DFT results

H/Si(001)-(2×1) (fully covered apart from the reacting sites), band of the Si-H stretch of SiH bonded to Ge and two Si (one mode per cell) at the reacting site after the step Ge2H6(g) → Ge2H5* + H* (at the two atoms of one dimer (bare Si and bare Ge)), in-plane cell area of 2.4 nm² by DFT-PBEsol (remark: the product may have lower forms) -> harmonic wavenumber 2093 cm-1